First-principles data

| Crystal | Symmetry | Theory | Result |
|---|---|---|---|
| orthorhombic La2YAgS5 | Cmc21 | r²SCAN shifted to the HSE06 gap | theoretical E_onset − Eg 0.65 eV; direct absorption edge (α = 10 μm⁻¹) 3.02 eV; linear absorption coefficient (direct transitions, 589 nm) 3.0 per μm; ideal solar cell efficiency for a 0.5 μm thick absorber with direct absorption only 19.3 % |
| cubic MgIrCuAl | F-43m | r²SCAN | interband contribution to ε2 at 3 eV 9.8; interband contribution to ε2 at 5 eV 5.7 |
| Y5SnGe2 | I4/mcm | r²SCAN | total magnetic moment per atom 0.11 μB per atom |
| Mn3W(PO4)6 | R3 | r²SCAN+U | electron band mass 2.50 m_e |
| triclinic C12H9Cl2N3O4 | P-1 | r²SCAN | r2SCAN band gap without spin-orbit coupling 3.20 eV |
| tetragonal CoNi4 | I4/m | r²SCAN | elastic constant C16 -47.6 GPa |
| orthorhombic CrAu14Zn | Amm2 | r²SCAN | electric field gradient Vzz at Cr -1.72 ×10²¹ V/m²; asymmetry parameter η of the Cr EFG tensor 0.80; magnitude of e²qQ/h at the Cr site 6.23 MHz; Cr NQR frequency ν_NQR (highest line) 3.43 MHz; electric field gradient Vzz at Zn 1.12 ×10²¹ V/m²; asymmetry parameter η of the Zn EFG tensor 0.96 |
| rhombohedral Zr8C4ON3 | R-3m | r²SCAN | nearest-neighbour bond length d(Zr–C) 2.27 Å; nearest-neighbour bond length d(Zr–N) 2.33 Å; nearest-neighbour bond length d(Zr–O) 2.38 Å |
| tetragonal MgCuZn | P-4m2 | r²SCAN | ratio of absorption cross-section to particle volume for a small sphere suspended in water at wavelengths of 400 to 700 nm 14 μm²/μm³; ratio of absorption cross-section to particle volume for a small sphere suspended in water at wavelengths of 700 to 1350 nm 2.3 μm²/μm³ |
| tetragonal Ag2AuSnSe4 | I-42m | r²SCAN+rVV10 | mean Bader effective charge QB of Ag 0.33 e; mean Bader effective charge QB of Au 0.08 e; mean Bader effective charge QB of Sn 1.22 e; mean Bader effective charge QB of Se -0.49 e |
| Tb2Au2In | P4/mbm | r²SCAN | reflectance at 450 nm 48 %; reflectance at 550 nm 45 %; reflectance at 633 nm 63 %; reflectance at 650 nm 64 % |
| monoclinic Y8RuPd2 | C2/m | r²SCAN | magnitude of e²qQ/h at the Pd site 134 MHz; Pd NQR frequency ν_NQR (highest line) 39.4 MHz |
| Sr2Ge2Sb | P4/mbm | r²SCAN+rVV10 | ħω_p 3.48 eV; root mean square (RMS) electron velocity on the Fermi surface 7.19 ×10⁵ m/s; figure of merit ρ0λ 30.2 ×10⁻¹⁶ Ω m²; ωp,min 3.31 eV; highest plasma frequency ωp in any direction 3.80 eV; resistivity × MFP along the best axis 22.1 ×10⁻¹⁶ Ω m² |
| orthorhombic KAgUS3 | Cmcm | r²SCAN+rVV10 | total magnetic moment per atom 0.33 μB per atom |
| tetragonal BaRuAsF | P4/nmm | r²SCAN | CIE L* 70; color coordinate a* 4; CIE b* 13; chroma (C*ab) 14 |
| cubic Mg5Pd10Si16 | F-43m | r²SCAN | elastic constant C11 205 GPa; elastic constant C12 84.4 GPa; elastic constant C44 69.7 GPa |